Computed values

Within LDA, Ag2Ti2SiGe in Pmn21 (remark: doubtful: it includes the strain energy of another functional's geometry) is found to have a formation energy per atom of -0.31 eV atom⁻¹.
Ba2AgAuBi2 in P-6m2 was studied in GGA-PBEsol (remark: doubtful: it includes the strain energy of another functional's geometry), where its formation energy per atom equals -0.73 eV atom⁻¹.
Pd6Si2Ge in P-6 was studied in GGA-PBE (remark: doubtful: it includes the strain energy of another functional's geometry), where its formation energy per atom equals -0.63 eV atom⁻¹.
Zn3Pb in Pm-3m was studied in r²SCAN (remark: doubtful: it includes the strain energy of another functional's geometry), where its formation energy per atom equals 0.27 eV atom⁻¹.
Within vdW-DF-cx, L12 Fe3Pt in Pm-3m (remark: doubtful: it includes the strain energy of another functional's geometry) is found to have a formation energy per atom of -0.03 eV atom⁻¹.
ordered Zn0.75Cd0.25O in Pm-3m was studied in SevenNet-l3i5 (machine-learned potential), where its formation energy per atom equals -1.14 eV atom⁻¹.
In the lab, Cu3Sn (Pmmn) shows a formation enthalpy of -32.8 kJ/mol, or -0.085 eV/atom (orthorhombic Cu3Ti type). Within GGA-PBEsol, epsilon-Cu3Sn in Pmmn is found to have a formation energy per atom of -0.02 eV atom⁻¹.
RuIrCo in P3m1 was studied in LDA, where its formation energy per atom equals 0.11 eV atom⁻¹.
Ge2BiSbS5 in Cm was studied in PET-OMat-S (machine-learned potential), where its formation energy per atom equals -0.23 eV atom⁻¹.
Within r²SCAN, TiSnGe4Si2O16 in Pmm2 is found to have a formation energy per atom of -2.25 eV atom⁻¹.
TiSSe in P3m1 was studied in PET-OMAD-S (machine-learned potential) (remark: doubtful: it includes the strain energy of another functional's geometry), where its formation energy per atom equals -1.26 eV atom⁻¹.
Cu3TaSe4 in P-43m was studied in GGA-PBEsol, where its formation energy per atom equals -0.48 eV atom⁻¹.